Computed values

## gaseous SbMe2(NEtMe), name: (ethylmethylamido)dimethylantimony
binary-encounter-Bethe (BEB) theory on Hartree-Fock orbitals with an ωB97M-V threshold results
remark: not checked against measurements
total electron-impact ionization cross section at 50 eV: 20.2 Å²
total electron-impact ionization cross section at 70 eV: 21.1 Å²
total electron-impact ionization cross section at 100 eV: 20.3 Å²
total electron-impact ionization cross section at 200 eV: 15.7 Å²
total electron-impact ionization cross section at 500 eV: 9.08 Å²
total electron-impact ionization cross section at 1000 eV: 5.46 Å²

## reactant complex of the gas-phase ligand exchange Ni(acac)2 + SiCl4 → Ni(acac)Cl + SiCl3OC(CH3)(CHC(CH3)(O)), triplet; acac: acetylacetonate
ωB97X-D3(BJ) results
total Hirshfeld charge on the first reactant's atoms: -0.08 e
net spin population on the first reactant's atoms: 1.98

## amorphous In-Ga-Zn oxide (In:Ga:Zn = 1:1:4), Zn atom (neighbours O at 1.96, 1.97 and 2.04 Å; H at 1.59 Å; nearest metal Zn at 3.02 Å; 1.59 Å from the defect) at interstitial H (charge -1; as H on metal; nearest metals Zn at 1.6 Å, Ga at 2.2 Å, Ga at 2.6 Å, Ga at 3.0 Å and Zn at 3.1 Å)
HSE06 on r2SCAN geometries results
remark: such values missed their lab check; a learned potential made the glass; usually not the lowest form at this charge; includes a lasting rearrangement of the glass
quadrupole coupling C_Q of ⁶⁷Zn: -20.8 MHz
field-gradient asymmetry η: 0.28

## bare α-Al2O3(1-102), Cl atom (bonded to Al of the surface; accepting an H bond from O) of reacted HCl (split into Cl (on Al) and H (on O)), coverage 0.82 per nm²
r2SCAN ΔSCF on r2SCAN+rVV10 geometries results
remark: its lab check passed, but had no case like this; other products may be lower
core-level Cl 2p3/2 binding energy (from the vacuum level of the adsorbate-free surface, calibrated to one measured line): 203.61 eV

## hydroxylated α-quartz SiO₂(101̄0) with 7.6 vicinal silanols nm⁻², etch step (*O)2Si(OH)2 + H2O(g) + H2O(g) → (*O)Si(OH)3 + *OH + H2O(g) (H2O breaking the Si-O back bond, with a second H2O as the proton's relay; once the site has reacted with 1 H2O), cell area 1.31 nm²
transition-state theory on r2SCAN+rVV10 results
remark: this method missed its lab check on barriers; a higher saddle may lie on the way
log10 of the rate constant of crossing the barrier in s⁻¹ (from the adsorbed state, 25 °C): -14.9
log10 of the rate constant of crossing the barrier in s⁻¹ (from the adsorbed state, 250 °C): -3.8
log10 of the rate constant of crossing the barrier in s⁻¹ (from the adsorbed state, 600 °C): 2.0

## B1 MgO, N_{O}-Ga_{Mg} associate, charge -1, spin 1/2, about C4v symmetry, nucleus: Ga with 1 N at 1.90 Å and 4 O at 2.22 Å, part of the defect and with the most spin
PBEsol on HSE06 geometries results
remark: this charge is never the stable one; the isotropic part lacks core polarization
isotropic ⁶⁹Ga hyperfine coupling a: 4801 MHz
axial ⁶⁹Ga hyperfine coupling b (A∥ = a + 2b): 38.1 MHz

## single Ir impurity in carbon-doped silicon oxide (SiCOH) with 25% CH₂ bridging, charge state +2, E_F at midgap, averaged over the lowest-energy site of each cell
HSE06 on r2SCAN geometries results
remark: not checked against measurements; the glass is a bond-switching model; an electronic state is unsure
solution energy (against a free Ir atom): 0.85 eV

## SiH₄(ads) → SiH₃(ads) + H(ads) on NbSi₂(101̄2) (Si termination, Nb precoverage 16.9 nm⁻²), supercell area of 1.53 nm²
r2SCAN+rVV10//rev-vdW-DF2 results
remark: the same calculation in rev-vdW-DF2 missed its lab check on clean surfaces' barriers; the surface itself rearranges; counts from the reactant's rearranged layer; the layer is metastable
energy of the transition state relative to the gas-phase reactant: -2.54 eV

## p(2×2)-O on Ru(0001) at a quarter monolayer in hcp hollows, band of the Ru-O stretch of O bonded to C and three Ru (2 modes per cell) at the reacting site after the step MeOH → OMe* + H* (MeOH dissociates at a bond to H), 1.0 nm² surface cell
r2SCAN+rVV10 results
remark: such values missed their lab check in r2SCAN+rVV10; the product may have lower forms
harmonic wavenumber (intensity-weighted mean): 337 cm-1
harmonic wavenumber with D in place of H: 323 cm-1

## diamond cubic Si (No. 227), Feᵢ-B_{Si} associate, net magnetization 4 μB (q = +1), 3 μB (q = 0)
HSE06 results
remark: such energies were too low in their lab check
vertical emission energy if radiative (electron capture at charge +1): 0.96 eV
vertical photoionization energy (hole release from charge +1): 0.18 eV

## silicon–oxygen bond rupture by the combined action of HF and H₃PO₄ in water for the Si(OSiH₃)(CH₃)₂–OSiH₃ cluster representing a low-k organosilicate, 3 extra explicit H2O, [preassociated etchant] = 1 M, associative mechanism
r2SCAN-D4/SMD//B3LYP-D4 results
remark: this method missed its lab check
Gibbs energy of the reactant complex relative to the separated reactants (25 °C): 27.3 kJ/mol
Gibbs energy of the first transition state relative to the separated reactants (Si-F forms and H transfer, 25 °C): 82.4 kJ/mol
Gibbs energy of the intermediate relative to the separated reactants (adduct, 25 °C): 77.2 kJ/mol
Gibbs energy of the product complex relative to the separated reactants (25 °C): 10.0 kJ/mol

## Ge_In defect near the interface between amorphous HfO₂ and the amorphous In₃GaZn₂O₈ beneath it, 0.7 Å deep in the a-In₃GaZn₂O₈ layer measured from interface 2, bonded to 6 O
HSE06 results
remark: one site in one model; one charge is only metastable; this method missed its lab check
transition level above valence band of amorphous In3GaZn2O8 (+1/0): 3.81 eV
transition level below conduction band of amorphous In3GaZn2O8 (+1/0): -1.54 eV
transition level above valence band of amorphous HfO2 (+1/0): 3.80 eV
transition level below conduction band of amorphous HfO2 (+1/0): 1.76 eV
transition level above valence band of amorphous In3GaZn2O8 (+1/-1): 3.28 eV
transition level below conduction band of amorphous In3GaZn2O8 (+1/-1): -1.01 eV